BaRuZnP(100) (space group P4/nmm, #129), slab thickness = 5.9 Å; PBEsol; near-Fermi-level density of states (DOS, window half-width ≈ 0.2 eV) 0.645 states/eV per atom
BaSrPdAg (space group F-43m); WC; near-Fermi-level density of states (DOS, window half-width ≈ 0.4 eV) 0.521 states/eV per atom
MnCo4Ga5(110) (space group P4/mmm, #123), slab thickness = 4.0 Å; PBEsol; γ_surf 1.8 J m-2
BaRu2BP(100) (space group I4mm, #107), slab thickness = 6.0 Å; PBEsol; γ_surf 1.9 J m-2
Ta2Ru (space group I4/mmm, #139); PBEsol+DMFT; highest long-lived on-site d-electron moment in the paramagnetic (PM) phase 0.158 μB; maximum short-time (τ = 0) d-shell moment 1.517 μB; ratio of the quasiparticle effective mass to the band mass 1.132
Na2MgZrSe4 (space group P2/m, #10), neutral Na-on-Zr antisite defect, 32-atom simulation cell; HSE06; computed width of the largest electronic gap close to E_F 2.006 eV; computed energy gap between occupied and unoccupied states 0.000 eV
Ti2AlC MAX phase (space group P63/mmc, #194), Sb replacing Ti, 1/16 substitution; LDA; near-Fermi-level density of states (DOS, window half-width ≈ 0.4 eV) 0.419 states/eV per atom
BaLaAuTe3 (space group P21/m, #11), neutral Te vacancy (next to 2 Ba and 3 La), 24-atom simulation cell; r2SCAN (remark: doubtful: the moment doesn't fit the electron count, so bands are partly filled on this k-mesh); net spin magnetic moment per cell 1.249 μB; maximum site-projected spin moment 0.096 μB
ScAgP2Se6 (space group P-31c, #163), atomically thin sheet, 2L; r2SCAN+D3(BJ)-ATM; cleaving energy 0.2 J m-2
NbPt6Ni2 (space group C2/m, #12); PBEsol; near-Fermi-level density of states (DOS, window half-width ≈ 0.2 eV) 0.960 states/eV per atom
Y3Co2, (0001) film, about 12 Å thick, with La for the outermost Y; HSEsol; near-Fermi-level density of states (DOS, window half-width ≈ 0.2 eV) 0.480 states/eV per atom
AgCuF6(10-10) (space group R-3, #148), slab thickness = 6.1 Å; HSE06; maximum site-projected spin moment 1.193 μB
HfTaS2Se2 (space group C2/m, #12), atomically thin sheet, 1-layer; r2SCAN+rVV10+SOC; E_form -1.3 eV per atom
MgCd3Zn2Se6 (space group P3m1, #156), neutral Zn-on-Cd antisite defect (site 1 of 3), 48-atom cell, chemical potentials of the pure elements; r2SCAN; ΔE_f -0.2 eV
V3WAl2C2 (space group P3m1), (11-20) surface, 7.3 Å film; HSE06 (remark: doubtful: it includes the strain energy of another functional's geometry); γ_surf 2.9 J m-2
CaIrO3 (space group Cmcm, #63), Se replacing O (4-fold site), 1/18 substitution; rVV10 (remark: doubtful: it includes the strain energy of another functional's geometry); ΔE_sub 4.8 eV